Computed values

[transition-state theory on rev-vdW-DF2//r2SCAN+rVV10] hydroxylated monoclinic ZrO2(-111), with 4.5 bridging OH per nm², reaction O-[C3H9Si]* + HfCl4 → O-HfCl3* + [C3H9Si]Cl at a full inhibitor layer of (dimethylamino)trimethylsilane (bound by SiMe3(NMe2) + H* → SiC3H9* + C2H7N; 3.0 per nm²), less one molecule per cell,, 1.33 nm² cell, gas at 10 Pa (remark: not checked against measurements; with estimated vibrations): log10 of the rate constant from the adsorbed state in s⁻¹ at 250 °C = 1.4
[scalar-relativistic MP2] an isolated pair of neutral K and Ir atoms, lowest electronic state found, relative to the separate atoms (remark: not checked against measurements; lacks spin-orbit coupling, which matters here; far from CCSD(T), as second order isn't enough): potential energy of interaction with the atoms 1.5 Å apart = 11.27 eV, potential energy of interaction with the atoms 1.6 Å apart = 6.076 eV
[DFT-PBEsol] P42/nmc tetragonal ZrO2 containing 6.25% lanthanum and 6.25% niobium on the metal sites, stress-free, one quasi-random Zr28La2Nb2O64 cell (remark: the same calculation in r2SCAN+rVV10 missed its lab check): ⟨ε^S⟩, static relative permittivity = 48.5, minimum principal static dielectric constant (clamped, constant strain) = 23.6, intermediate principal clamped static permittivity ε^S = 54.3, largest principal static dielectric constant at fixed strain = 67.4
[RPBE//r2SCAN+rVV10] Mo(110) surface, no adsorbates or surface termination groups, reaction NMe2* → MeN=CH2* + H* (ligand's decomposition on a metal; following HNMe2 → NMe2* + H), 1.12 nm² cell: activation energy = 0.66 eV, activation energy for the back reaction = 0.93 eV
[transition-state theory on ωB97M-V//r2SCAN+rVV10 with a CCSD(T) cluster correction] otherwise H-terminated 4H-SiC(0001) with bilayer steps, reaction SiH2Cl* + H* → SiH2* + HCl(g) (elimination from an adsorbed fragment; the group's Cl leaves with the other site's H) at an atom of a step's edge and the lower terrace's nearest (C-SiH2Cl and Si-H), 2.62 nm² cell (remark: not checked against measurements; the reference surface relaxed to a lower form): log10(k/s⁻¹) at 1100 °C = 3.8, log10(k/s⁻¹) at 1350 °C = 5.4, log10(k/s⁻¹) at 1600 °C = 6.5
[PBEsol (partly with r2SCAN force constants) + T-matrix and Boltzmann transport] wurtzite ZnO, Y dopant on a Zn site (Y_Zn), charge +1, no free-carrier scattering, 1e20 defects/cm³ (remark: the same calculation in r2SCAN missed its lab check on dopants that give free carriers; the defect's scattering is probably a little low): lattice thermal conductivity perpendicular to the c axis at 300 K = 31.6 W/(m·K), phonon thermal conductivity parallel to the c-axis at T = 300 K = 30.6 W/(m·K)
[DFT-r2SCAN] InGaZnO4 (amorphous, low density, 5.53 g/cm³), In atom (bonded to 6 O at 2.10 to 2.35 Å), defect-free, quenched sample 1 (remark: such values missed their lab check, which had only other elements; a learned potential made the glass): ¹¹⁵In quadrupolar coupling constant C_Q = 232 MHz, asymmetry ηQ of the quadrupole coupling tensor = 0.59
[DFT-r2SCAN] amorphous indium gallium zinc oxide (In:Ga:Zn = 3:2:1 in atomic ratio) with interstitial chlorine, at a site where it rests at charge -1 as a chloride ion, with Cl bonded to In at 2.66 Å, In at 2.75 Å, Fermi level at the conduction band minimum, against ½Cl2 (remark: a learned potential made the glass; not checked against measurements; one site in one model; includes a lasting rearrangement of the glass): E_f (q = -1) = -0.04 eV
[HSE06 (partly with r2SCAN force constants) + T-matrix and Boltzmann transport] wurtzite AlN in P63mc, interstitial Ta, charge +5, no free-carrier scattering, 1e20 defects/cm³, 300 K, relaxation-time approximation (remark: the same calculation in r2SCAN missed its lab check on dopants that give free carriers; the defect's scattering is probably a little low): 50% accumulation frequency of the lattice thermal conductivity = 4.1 THz, phonon mean free path Λ corresponding to a normalized cumulative thermal conductivity of 50% = 93 nm
[HSE06//r2SCAN+rVV10] HBr adsorbed on clean Si(100)-p(2×2) with tilted dimers, 3.4 molecules nm⁻², removal of one surface atom as SiBr4(g), 1.18 nm² cell (remark: not checked against measurements; an upper bound): ΔE_rem (minimum over sites found, any ligands supplied by the surface) = 6.64 eV
[scalar-relativistic PBE0] neutral Y atom interacting with a neutral Tc atom in vacuum, lowest electronic state found, classical scattering by the repulsive part of the potential, by centre-of-mass energy (remark: not checked against measurements): cross section for momentum transfer at an energy of 100 eV = 4.47 Å², cross section for momentum transfer at an energy of 300 eV = 2.99 Å², cross section for momentum transfer at an energy of 1000 eV = 1.71 Å², cross section for momentum transfer at an energy of 3000 eV = 0.889 Å²
[HSE06 + Boltzmann transport with a constant mean free path] cubic TlLu3C in Pm-3m, #221, r2SCAN structure (remark: the same calculation in r2SCAN missed its lab check; its Fermi surface is small, so slight doping could change this greatly): 1/(e·abs(mean RH)) at 295 K = 0.0362 ×10²² cm⁻³, ratio of Hall mobility to mean free path (in nm) at 295 K = 8.72 cm2/V·s